First-principles data

When Fe3Co2Ge3 (P6_3/mcm, No. 193) is calculated with r2SCAN, the calculated bandgap energy is 0.00 eV.